Pm-3n V3Sb(100) on P42/nmc ZrO2(001) was studied in r²SCAN+rVV10, where its shortest distance across equals 1.91 Å and its interface dipole equals -0.86 eV. P63/mmc TaS2(0001) on Fm-3m Mg2Ge(111) was studied in r²SCAN+rVV10, where its shortest distance across equals 2.45 Å and its interface dipole equals 2.80 eV. yttrium substitution for titanium at the Ti<sub>5</sub>Si<sub>3</sub>(10-11)/Si(001) interface (impurity sheet density 0.56×10¹⁴ cm⁻²) was studied in r2SCAN (remark: the contact is strongly strained; an idealized interface; this method failed its lab check), where its segregation energy (from the interior of Ti5Si3) equals -1.41 eV. Within r²SCAN+rVV10, a MoSeTe/MoTeS van der Waals heterostructure (remark: unreliable, as it has next to no gap) is found to have a binding energy of 18.22 meV/Å², a spacing of 3.588 Å and an interface dipole of -0.223 eV. the orthorhombic MoGe<sub>2</sub>(101)/orthorhombic ScAlO<sub>3</sub>(001) interface was studied in r²SCAN+rVV10, where its shortest distance across equals 2.11 Å and its interface dipole equals 0.34 eV. the cubic RuAl(111)/hexagonal ZnS(0001)A [4H polytype] interface was studied in r²SCAN+rVV10 (remark: this method failed a lab check: work of separation), where its work of separation equals 2.29 J/m². a film of K(110) on SiC(10−10) (4H type) was studied in r²SCAN+rVV10, where its spacing equals 1.95 Å. Within r²SCAN+rVV10, the cubic NdCd(100)/monoclinic CuAl(001) interface is found to have a work of separation of 2.97 J/m², a shortest distance across of 2.75 Å and a contact potential of -1.55 eV. PtGa2 on AlN(0001) was studied in r2SCAN, where its interface energy equals 2.06 J/m². Within r²SCAN+rVV10 with HSE06 band edges, the cubic Nb(100)/orthorhombic GeSe(100) interface (remark: this method failed a lab check: a barrier's change between two metals on one substrate) is found to have an electron barrier of 0.08 eV and a hole barrier of 1.25 eV. the hexagonal La(0001)/orthorhombic WP<sub>2</sub>(010) interface was studied in r²SCAN+rVV10, where its work of separation equals 2.86 J/m², its shortest distance across equals 2.86 Å and its contact potential equals -1.56 eV. the tetragonal MgF<sub>2</sub>(100)/trigonal GeO<sub>2</sub>(10-11) interface was studied in r²SCAN+rVV10, where its shortest distance across equals 1.77 Å. BaSnF₆ (011̄2) deposited on TeO₂ (100) was studied in r²SCAN+rVV10, where its work of separation equals 0.46 J/m², its shortest distance across equals 2.48 Å and its interface dipole equals 0.58 eV. Within a dielectric-dependent hybrid + SOC, the interface of YAl<sub>0.5</sub>Lu<sub>0.5</sub>O<sub>3</sub> with KTaO<sub>3</sub> on a (001) PbTiO<sub>3</sub> substrate (remark: this method failed a lab check: barrier for electrons) is found to have an electron barrier from the first layer into the second of -3.385 eV. the hexagonal LiPd(10-10)/cubic Ho<sub>2</sub>O<sub>3</sub>(110) interface was studied in r²SCAN+rVV10 (remark: this method failed a lab check: work of separation), where its work of separation equals 1.59 J/m². I4/mmm HfH2(101) on I4/mcm KInTe2(100) was studied in r²SCAN+rVV10 with HSE06 band edges (remark: this method failed a lab check: a barrier's change between two metals on one substrate), where its electron barrier equals -0.05 eV and its hole barrier equals 1.66 eV. TiIr3 on ZnO(000-1) was studied in r²SCAN with HSE06 band edges (remark: this method failed its lab check), where its electron barrier equals 0.56 eV and its hole barrier equals 1.94 eV. Within r²SCAN+rVV10, the trigonal Ge<sub>2</sub>Sb<sub>2</sub>Te<sub>5</sub>(0001)/trigonal MgAl<sub>2</sub>C<sub>2</sub>(0001) interface is found to have a work of separation of 0.47 J/m², a shortest distance across of 2.93 Å and an interface dipole of 0.89 eV. Within r2SCAN, YPt<sub>3</sub> deposited on InGaP<sub>2</sub>(001) is found to have an interface energy of 0.02 J/m². Within r2SCAN, GdSi2 on Si(001) is found to have an interface energy of 0.77 J/m². a film of In(101) on rhombohedral oxyfluoride-structured YOF(0001) was studied in r²SCAN+rVV10 with HSE06 band edges, where its electron barrier equals 2.77 eV. a film of Ag(001) on B-type pentoxide-structured Ta<sub>2</sub>O<sub>5</sub>(100) was studied in r²SCAN+rVV10 with HSE06 band edges, where its electron barrier equals 0.42 eV. the tetragonal Ta<sub>2</sub>Se(001)/cubic BaSnO<sub>3</sub>(100) interface was studied in r²SCAN+rVV10 (remark: this method failed a lab check: work of separation), where its work of separation equals 0.60 J/m². Within r²SCAN with HSE06 band edges, V<sub>3</sub>Pt deposited on AlSb(110) (remark: this method failed its lab check) is found to have an electron barrier of 0.88 eV and a hole barrier of 0.69 eV. Within r2SCAN, GdSi on O-terminated diamond(001) is found to have an interface energy of -3.61 J/m². the crystalline Re<sub>3</sub>Hf–a-Al<sub>2</sub>O<sub>3</sub> interface, with 7 O/nm² at the interface was studied in r2SCAN (remark: a learned potential made the glass), where its work function of the parted electrode equals 4.442 eV and its unrelaxed work of separation equals 2.792 J/m². Within r²SCAN with HSE06 band edges, largely disordered NiPb on amorphous HfO2 with 7 O/nm² between them (remark: a learned potential made the glass; doubtful) is found to have a hole barrier of 3.156 eV. Within r²SCAN with HSE06 band edges, Rh<sub>2</sub>Sn deposited on 4H-SiC(000-1) (remark: this method failed its lab check) is found to have an electron barrier of 1.04 eV and a hole barrier of 2.10 eV. Ag(001) on HfSiO4(100) (zircon structure) was studied in r²SCAN+rVV10 with HSE06 band edges, where its electron barrier equals 2.58 eV. Within r²SCAN+rVV10 with HSE06 band edges, Fm-3m MgS(100) on I-42d CuBSe2(110) is found to have a valence offset (film less substrate) of -1.47 eV and a conduction offset (film less substrate) of 0.02 eV. Within r²SCAN+rVV10, the cubic Al(100)/tetragonal InGaAs<sub>2</sub>(112) [zincblende (110)] interface (remark: this method failed a lab check: work of separation) is found to have a work of separation of 1.02 J/m². the rhombohedral TlBiTe<sub>2</sub>(0001)/hexagonal WS<sub>2</sub>(0001) interface was studied in r²SCAN+rVV10, where its work of separation equals 0.24 J/m², its shortest distance across equals 3.16 Å and its interface dipole equals -0.24 eV.